r²SCAN+rVV10 with independent particles and HSE06's gap, where absorption reaches 1 per μm predicts that InGa2Se3 (Cmcm) has a photon energy at which the absorption coefficient reaches 1 μm⁻¹ of 1.73 eV.